| compound | space group | system | method | remark | energy of formation [eV] |
|---|---|---|---|---|---|
| In6NP5 | P2 | neutral indium-on-phosphorus antisite defect (In(P)) (site 3 of 3), supercell size: 24 atoms, reference: pure elements | DFT-r2SCAN | doubtful: it includes the strain energy of another functional's geometry | 2.2 |